Relaxed structures from a DFT study of WCl5 adsorbed on Si(100)-(2×1), with one NH2 and one H on each dimer, and every NH2 on the same side of the row

They can include metastable forms and reference structures, such as a clean host or a free molecule. Learned potentials proposed many of the starting structures, and made any amorphous part.

A slab (Cl5H28N4Si56W, net moment 1 μB), relaxed in r2SCAN+rVV10 with the first 32 atoms held:
94
Lattice="10.8715 0 0 0 10.8715 0 0 0 32" pbc="T T F"
H 0.806 0.806 5.006
H 6.239 0.804 5
H 1.912 1.912 5.006
H 7.35 1.914 5
H 3.524 3.524 5.006
H 8.957 3.522 5
H 4.63 4.63 5.006
H 10.068 4.632 5
H 0.804 6.239 5
H 6.242 6.242 5.006
H 7.348 7.348 5.006
H 1.914 7.35 5
H 3.522 8.957 5
H 8.959 8.959 5.006
H 4.632 10.068 5
H 10.066 10.066 5.006
Si 0 0 5.928
Si 5.436 0 5.928
Si 2.718 2.718 5.928
Si 8.154 2.718 5.928
Si 0 5.436 5.928
Si 5.436 5.436 5.928
Si 2.718 8.154 5.928
Si 8.154 8.154 5.928
Si 4.077 1.359 7.287
Si 9.513 1.359 7.287
Si 1.359 4.077 7.287
Si 6.795 4.077 7.287
Si 4.077 6.795 7.287
Si 9.513 6.795 7.287
Si 1.359 9.513 7.287
Si 6.795 9.513 7.287
Si 8.127 0.023 8.646
Si 5.451 2.689 8.642
Si 10.853 2.741 8.647
Si 8.189 5.413 8.64
Si 2.692 5.457 8.645
Si 0.018 8.125 8.641
Si 5.413 8.182 8.643
Si 2.74 10.862 8.647
Si 1.366 1.374 9.937
Si 4.062 4.06 9.919
Si 6.814 6.806 9.902
Si 9.507 9.504 9.916
Si 6.783 1.356 10.084
Si 9.524 4.08 10.087
Si 1.348 6.787 10.082
Si 4.079 9.527 10.08
Si 5.473 5.407 11.177
Si 0.017 10.847 11.215
Si 2.705 2.739 11.293
Si 8.149 8.156 11.255
Si 5.426 0.007 11.505
Si 8.159 2.711 11.463
Si 0.009 5.428 11.513
Si 2.713 8.158 11.451
Si 4.18 6.707 12.607
Si 9.588 1.259 12.668
Si 6.73 4.144 12.706
Si 9.441 6.871 12.739
Si 1.289 9.574 12.725
Si 3.992 1.442 12.77
Si 1.407 4 12.829
Si 6.86 9.444 12.755
Si 3.282 4.965 13.916
Si 7.641 5.934 13.937
Si 5.911 7.617 13.929
Si 10.356 8.672 13.943
Si 2.19 0.493 13.969
Si 0.431 2.157 14.002
Si 4.968 3.228 13.971
Si 8.643 10.405 13.965
H 5.417 2.866 15.34
H 7.988 5.561 15.344
H 10.751 8.292 15.337
H 2.564 0.067 15.352
H 2.15 6.427 15.368
N 8.169 0.146 15.508
N 2.984 5.853 15.503
N 10.595 2.34 15.577
H 9.761 2.914 15.608
H 3.764 6.539 15.582
N 5.29 7.862 15.552
H 4.795 8.72 15.761
H 8.875 0.68 16.004
H 7.647 10.43 16.141
H 0.346 2.639 16.319
H 5.858 7.595 16.345
Cl 2.771 2.928 16.683
Cl 0.505 5.293 17.036
Cl 5.06 5.004 17.493
W 2.759 5.099 17.577
Cl 2.911 7.34 18.15
Cl 2.347 4.412 19.688

A slab (Cl5H28N4Si56W, net moment 1 μB), relaxed in r2SCAN+rVV10 with the first 32 atoms held:
94
Lattice="10.8715 0 0 0 10.8715 0 0 0 32" pbc="T T F"
H 0.806 0.806 5.006
H 6.239 0.804 5
H 1.912 1.912 5.006
H 7.35 1.914 5
H 3.524 3.524 5.006
H 8.957 3.522 5
H 4.63 4.63 5.006
H 10.068 4.632 5
H 0.804 6.239 5
H 6.242 6.242 5.006
H 7.348 7.348 5.006
H 1.914 7.35 5
H 3.522 8.957 5
H 8.959 8.959 5.006
H 4.632 10.068 5
H 10.066 10.066 5.006
Si 0 0 5.928
Si 5.436 0 5.928
Si 2.718 2.718 5.928
Si 8.154 2.718 5.928
Si 0 5.436 5.928
Si 5.436 5.436 5.928
Si 2.718 8.154 5.928
Si 8.154 8.154 5.928
Si 4.077 1.359 7.287
Si 9.513 1.359 7.287
Si 1.359 4.077 7.287
Si 6.795 4.077 7.287
Si 4.077 6.795 7.287
Si 9.513 6.795 7.287
Si 1.359 9.513 7.287
Si 6.795 9.513 7.287
Si 8.126 0.024 8.643
Si 5.446 2.696 8.647
Si 10.851 2.744 8.645
Si 8.183 5.418 8.641
Si 2.695 5.455 8.647
Si 0.023 8.118 8.64
Si 5.414 8.181 8.646
Si 2.747 10.856 8.642
Si 1.376 1.374 9.919
Si 4.062 4.07 9.937
Si 6.804 6.801 9.915
Si 9.502 9.494 9.902
Si 6.781 1.357 10.08
Si 9.521 4.088 10.082
Si 1.356 6.784 10.087
Si 4.08 9.524 10.084
Si 5.461 5.42 11.214
Si 0.029 10.835 11.178
Si 2.698 2.731 11.294
Si 8.151 8.158 11.255
Si 5.429 0.01 11.505
Si 8.15 2.723 11.451
Si 0.008 5.428 11.514
Si 2.725 8.149 11.462
Si 9.601 1.256 12.609
Si 6.734 4.147 12.725
Si 4.177 6.72 12.667
Si 9.436 6.866 12.74
Si 1.292 9.577 12.706
Si 3.995 1.444 12.77
Si 1.437 4.029 12.83
Si 6.864 9.447 12.755
Si 0.473 2.153 13.916
Si 7.635 5.951 13.943
Si 10.373 8.667 13.937
Si 8.69 10.398 13.93
Si 2.209 0.468 13.97
Si 4.943 3.246 13.968
Si 3.28 5.005 14.002
Si 5.903 7.664 13.965
H 2.572 0.018 15.34
H 8.015 5.556 15.337
H 10.748 8.32 15.345
H 5.37 2.874 15.352
H 9.884 3.287 15.37
N 10.457 2.452 15.504
N 5.287 8.139 15.506
N 8.447 0.148 15.553
H 9.771 1.672 15.583
N 3.1 5.713 15.578
H 2.523 6.546 15.611
H 7.591 0.648 15.759
H 4.755 7.433 16.003
H 5.872 8.665 16.139
H 2.805 5.088 16.32
H 8.704 10.446 16.345
Cl 2.517 2.666 16.676
Cl 0.143 4.926 17.041
Cl 0.443 0.372 17.484
W 0.348 2.672 17.576
Cl 8.98 2.514 18.163
Cl 1.044 3.082 19.684

A slab (Cl5H28N4Si56W, net moment 1 μB), relaxed in r2SCAN+rVV10 with the first 32 atoms held:
94
Lattice="10.8715 0 0 0 10.8715 0 0 0 32" pbc="T T F"
H 0.806 0.806 5.006
H 6.239 0.804 5
H 1.912 1.912 5.006
H 7.35 1.914 5
H 3.524 3.524 5.006
H 8.957 3.522 5
H 4.63 4.63 5.006
H 10.068 4.632 5
H 0.804 6.239 5
H 6.242 6.242 5.006
H 7.348 7.348 5.006
H 1.914 7.35 5
H 3.522 8.957 5
H 8.959 8.959 5.006
H 4.632 10.068 5
H 10.066 10.066 5.006
Si 0 0 5.928
Si 5.436 0 5.928
Si 2.718 2.718 5.928
Si 8.154 2.718 5.928
Si 0 5.436 5.928
Si 5.436 5.436 5.928
Si 2.718 8.154 5.928
Si 8.154 8.154 5.928
Si 4.077 1.359 7.287
Si 9.513 1.359 7.287
Si 1.359 4.077 7.287
Si 6.795 4.077 7.287
Si 4.077 6.795 7.287
Si 9.513 6.795 7.287
Si 1.359 9.513 7.287
Si 6.795 9.513 7.287
Si 8.13 0.024 8.645
Si 5.457 2.69 8.647
Si 10.844 2.742 8.64
Si 8.174 5.421 8.646
Si 2.698 5.454 8.642
Si 0.018 8.129 8.644
Si 5.417 8.178 8.642
Si 2.746 10.854 8.643
Si 1.361 1.368 9.912
Si 4.074 4.07 9.923
Si 6.796 6.806 9.93
Si 9.502 9.508 9.923
Si 6.796 1.354 10.09
Si 9.501 4.07 10.078
Si 1.354 6.785 10.073
Si 4.1 9.529 10.077
Si 2.706 2.722 11.25
Si 5.459 5.412 11.228
Si 0.014 10.861 11.216
Si 8.14 8.173 11.272
Si 2.74 8.15 11.433
Si 8.145 2.717 11.493
Si 10.864 5.414 11.471
Si 5.46 10.87 11.514
Si 9.604 1.283 12.703
Si 4.018 1.449 12.723
Si 4.157 6.719 12.662
Si 9.431 6.838 12.706
Si 1.322 9.568 12.68
Si 1.405 3.999 12.752
Si 6.712 4.136 12.762
Si 6.855 9.431 12.829
Si 2.244 0.475 13.906
Si 4.855 3.281 13.937
Si 3.169 5.01 13.928
Si 10.424 8.606 13.877
Si 8.757 10.334 13.928
Si 0.526 2.148 13.967
Si 7.649 5.938 13.955
Si 5.895 7.586 13.994
H 2.579 0.1 15.317
H 10.766 8.286 15.301
H 5.106 2.979 15.371
H 8.048 5.609 15.355
Cl 5.781 0.185 15.505
N 2.701 5.623 15.475
N 5.29 7.74 15.617
N 0.074 2.238 15.651
H 4.502 8.368 15.727
N 8.815 10.782 15.726
H 9.587 0.602 15.782
H 10.225 2.885 15.948
H 3.424 6.11 15.994
Cl 7.742 2.787 16.138
H 2.139 5.052 16.089
H 9.163 9.956 16.214
H 0.806 2.184 16.347
H 5.963 7.961 16.344
W 7.307 0.723 17.139
Cl 7.2 9.412 17.994
Cl 9.138 1.068 18.487
Cl 5.694 1.55 18.511

A slab (Cl5H28N4Si56W, net moment 1 μB), relaxed in r2SCAN+rVV10 with the first 32 atoms held:
94
Lattice="10.8715 0 0 0 10.8715 0 0 0 32" pbc="T T F"
H 0.806 0.806 5.006
H 6.239 0.804 5
H 1.912 1.912 5.006
H 7.35 1.914 5
H 3.524 3.524 5.006
H 8.957 3.522 5
H 4.63 4.63 5.006
H 10.068 4.632 5
H 0.804 6.239 5
H 6.242 6.242 5.006
H 7.348 7.348 5.006
H 1.914 7.35 5
H 3.522 8.957 5
H 8.959 8.959 5.006
H 4.632 10.068 5
H 10.066 10.066 5.006
Si 0 0 5.928
Si 5.436 0 5.928
Si 2.718 2.718 5.928
Si 8.154 2.718 5.928
Si 0 5.436 5.928
Si 5.436 5.436 5.928
Si 2.718 8.154 5.928
Si 8.154 8.154 5.928
Si 4.077 1.359 7.287
Si 9.513 1.359 7.287
Si 1.359 4.077 7.287
Si 6.795 4.077 7.287
Si 4.077 6.795 7.287
Si 9.513 6.795 7.287
Si 1.359 9.513 7.287
Si 6.795 9.513 7.287
Si 8.13 0.027 8.64
Si 5.46 2.695 8.645
Si 10.846 2.742 8.641
Si 8.18 5.411 8.644
Si 2.699 5.46 8.642
Si 0.023 8.136 8.647
Si 5.411 8.171 8.64
Si 2.734 10.851 8.648
Si 1.346 1.363 9.925
Si 4.082 4.082 9.92
Si 6.792 6.789 9.915
Si 9.514 9.527 9.919
Si 6.799 1.36 10.083
Si 9.517 4.075 10.087
Si 1.37 6.8 10.08
Si 4.067 9.496 10.075
Si 2.713 2.728 11.227
Si 5.448 5.428 11.25
Si 8.15 8.157 11.216
Si 10.861 0.011 11.257
Si 8.168 2.708 11.49
Si 0.02 5.439 11.474
Si 2.72 8.146 11.503
Si 5.429 10.853 11.455
Si 3.993 1.411 12.677
Si 1.444 4.012 12.744
Si 6.737 4.135 12.735
Si 9.448 6.879 12.686
Si 6.862 9.436 12.712
Si 1.276 9.59 12.74
Si 9.585 1.293 12.77
Si 4.162 6.704 12.757
Si 2.217 0.513 13.936
Si 4.952 3.148 13.923
Si 7.702 5.928 13.932
Si 5.979 7.619 13.947
Si 10.336 8.666 13.933
Si 0.532 2.228 13.988
Si 3.284 4.884 13.968
Si 8.627 10.352 13.974
Cl 2.651 7.983 15.165
H 2.612 0.182 15.337
H 5.308 2.646 15.282
H 8.183 5.587 15.301
H 10.63 8.288 15.347
N 0.318 2.713 15.646
N 8.119 10.551 15.627
N 2.859 5.306 15.704
N 5.54 8.101 15.654
H 5.183 9.056 15.666
H 7.418 0.377 15.842
H 1.882 5.585 15.765
H 10.455 3.37 15.874
H 6.379 8.131 16.236
H 2.93 4.468 16.281
H 0.373 2.003 16.363
Cl 5.528 5.254 16.377
H 8.823 10.546 16.351
W 3.981 6.975 16.892
Cl 3.629 9.21 17.678
Cl 2.339 6.241 18.325
Cl 5.519 7.106 18.668

A slab (Cl5H28N4Si56W, net moment 1 μB), relaxed in r2SCAN+rVV10 with the first 32 atoms held:
94
Lattice="10.8715 0 0 0 10.8715 0 0 0 32" pbc="T T F"
H 0.806 0.806 5.006
H 6.239 0.804 5
H 1.912 1.912 5.006
H 7.35 1.914 5
H 3.524 3.524 5.006
H 8.957 3.522 5
H 4.63 4.63 5.006
H 10.068 4.632 5
H 0.804 6.239 5
H 6.242 6.242 5.006
H 7.348 7.348 5.006
H 1.914 7.35 5
H 3.522 8.957 5
H 8.959 8.959 5.006
H 4.632 10.068 5
H 10.066 10.066 5.006
Si 0 0 5.928
Si 5.436 0 5.928
Si 2.718 2.718 5.928
Si 8.154 2.718 5.928
Si 0 5.436 5.928
Si 5.436 5.436 5.928
Si 2.718 8.154 5.928
Si 8.154 8.154 5.928
Si 4.077 1.359 7.287
Si 9.513 1.359 7.287
Si 1.359 4.077 7.287
Si 6.795 4.077 7.287
Si 4.077 6.795 7.287
Si 9.513 6.795 7.287
Si 1.359 9.513 7.287
Si 6.795 9.513 7.287
Si 8.129 0.023 8.648
Si 5.459 2.692 8.649
Si 10.847 2.737 8.636
Si 8.176 5.412 8.643
Si 2.696 5.457 8.642
Si 0.018 8.135 8.647
Si 5.416 8.182 8.636
Si 2.742 10.855 8.646
Si 1.356 1.368 9.921
Si 4.072 4.073 9.922
Si 6.795 6.803 9.912
Si 9.504 9.513 9.933
Si 6.791 1.348 10.096
Si 9.502 4.054 10.072
Si 1.361 6.796 10.075
Si 4.104 9.533 10.075
Si 0.006 -0.001 11.241
Si 2.719 2.712 11.249
Si 5.442 5.438 11.22
Si 8.14 8.154 11.256
Si 10.866 5.409 11.445
Si 2.749 8.167 11.44
Si 5.45 0.001 11.527
Si 8.149 2.698 11.498
Si 1.419 4.014 12.717
Si 6.707 4.148 12.717
Si 4.165 6.746 12.688
Si 9.436 6.817 12.684
Si 1.34 9.592 12.689
Si 9.608 1.286 12.763
Si 4.003 1.445 12.757
Si 6.853 9.407 12.804
Si 4.854 3.309 13.909
Si 3.175 5.021 13.924
Si 7.662 5.911 13.944
Si 10.478 8.549 13.856
Si 8.786 10.238 13.873
Si 2.204 0.514 13.958
Si 0.509 2.248 13.99
Si 5.931 7.584 14.023
H 7.343 2.348 14.875
H 5.162 3.081 15.345
H 8.056 5.523 15.334
H 10.822 8.204 15.264
H 2.548 0.113 15.355
N 2.761 5.589 15.509
Cl 5.644 0.322 15.582
N 0.018 2.807 15.562
N 5.42 7.785 15.672
N 7.764 2.329 15.799
H 8.703 2.734 15.779
H 0.322 3.719 15.871
H 3.421 6.259 15.893
H 4.879 8.62 15.871
Cl 8.74 10.298 16.044
H 2.545 4.899 16.217
H 10.845 2.168 16.345
H 6.146 7.728 16.377
W 7.1 1.186 17.203
Cl 9.017 1.792 18.339
Cl 5.625 2.469 18.294
Cl 6.744 10.159 18.536
